First-principles data

GGA-PBEsol gives Zn6S5Se [No. 156] a formation energy per atom of -0.80 eV per atom.

HSE predicts that Zr2NbCo2 [No. 71] (ε_biax = +1.2% in the (001) plane) has a D(E) averaged from about 0.2 eV below to about 0.2 eV above EF of 0.590 states/eV per atom, a strain energy per atom of 4.001 meV atom⁻¹ and an average in-plane stress (tensile positive) of 3.345 GPa.

HSE gives BaPtAu4 [No. 65] (at 2 gigapascals) a frequency of the lowest Γ-point optical mode (negative values denote imaginary frequencies) of 46.14 1/cm.

PET-MAD-S 1.6 (machine-learned potential) gives RaMgSbH [No. 156] an atomic volume of 28.0 Å³/atom.

HSE predicts that hexagonal perovskite cesium magnesium chloride (remark: without LO-TO splitting) has a highest-frequency Γ mode without LO–TO splitting of 374 1/cm.

GGA-PBEsol gives Au10CoNi [No. 139] (remark: not the ground state) an elastic tensor component C13 of 167.5 GPa, an elastic tensor component C33 of 193.3 GPa, an elastic tensor component C44 of 47.66 GPa, a largest on-site spin moment of 1.770 μB, a Hill-averaged Poisson ratio of 0.416 and a vL (polycrystal) of 3.488 km s⁻¹.

B3LYP gives Cd2SSe [P-4m2] a calculated minimum vertical band gap of 1.904 eV.

HSE predicts that SrZnAg [No. 187] (remark: doubtful: it includes the strain energy of another functional's geometry) has a formation energy per atom of -0.22 eV per atom.

GGA-PBEsol gives Rh3Sn [Pm-3m] a D(E) averaged from about 0.2 eV below to about 0.2 eV above EF of 1.075 states/eV per atom, a Fermi velocity averaged over the Fermi surface of 3.196 10⁵ m/s, a polycrystalline shear modulus in the Voigt-Reuss-Hill approximation of 70.97 GPa, an E_Hill of 193.2 GPa, an orientationally averaged unscreened plasma frequency of 4.958 eV and a directionally averaged resistivity–mean free path product of 7.893 10⁻¹⁶ Ω m².

BEEF-vdW gives Pd4Au [No. 69] an atomic volume of 16.3 Å³/atom.

GGA-PBEsol gives CsYTe2 [R3m] an atomic volume of 37.8 Å³/atom.

HSE predicts that ZrTi2Ru [No. 99] has an elastic tensor component C13 of 96.47 GPa, an elastic tensor component C33 of 213.3 GPa, an elastic tensor component C44 of 71.10 GPa, a Hill-averaged Poisson ratio of 0.287, a vL (polycrystal) of 5.933 km s⁻¹ and a polycrystalline transverse sound velocity of 3.244 km s⁻¹.

GGA-PBEsol predicts that ordered Rb0.75K0.25I [No. 65] has an average high-frequency dielectric constant of 2.888 and a mean long-wavelength refractive index of 1.700.

PET-OMAD-S (machine-learned potential) predicts that SrCaAuSb [No. 216] has a formation energy per atom of -0.90 eV per atom.

GGA-PBEsol predicts that MgZn2O3 [No. 119] (at 8 gigapascals) has a frequency of the lowest Γ-point optical mode (negative values denote imaginary frequencies) of 112.6 1/cm, an isotropic average of the lattice thermal conductivity tensor at 300 K of 29.66 W/m·K, a κL perpendicular to c at 300 K of 33.02 W/m·K and a mean phonon thermal conductivity κph at 300 K, excluding phonon-isotope scattering of 32.14 W/m·K.

r²SCAN predicts that Ba2HgCu [No. 160] (remark: without LO-TO splitting) has a highest-frequency Γ mode without LO–TO splitting of 124 1/cm.

evGW0@r²SCAN predicts that Rb2PdSe2 [No. 71] has a calculated minimum vertical band gap of 3.063 eV.

HSE gives InGaAlAs3 [No. 156] (+1.5% uniaxial strain parallel to [0001]) a calculated minimum vertical band gap of 0.934 eV.

r²SCAN gives Nb4GeSn3 [P-43m] a formation energy per atom of 1.18 eV per atom.

r²SCAN gives ordered Cs0.5Rb0.5In0.5Ga0.5O2 [No. 82] (at 9 gigapascals) an atomic volume of 16.4 Å³/atom.

r²SCAN gives Ba3SiS4O [No. 160] a unit cell dimension a of 9.287 Å, a c-axis lattice parameter of 10.14 Å, a density of 3.842 g/cm³, a mean nearest-neighbor separation of 2.342 Å and a mean shortest distance from S to any other atom of 2.389 Å.

GGA-PBEsol predicts that Al3PO7 [R3m] (remark: without LO-TO splitting) has a highest-frequency Γ mode without LO–TO splitting of 1165 1/cm.

HSE gives AlLa [No. 221] a D(E) averaged from about 0.2 eV below to about 0.2 eV above EF of 0.232 states/eV per atom and a Fermi velocity averaged over the Fermi surface of 6.183 10⁵ m/s.

GGA-PBEsol gives ordered In0.75Ga0.25As0.75Sb0.25 [No. 160] a bulk modulus B0 of 54 GPa.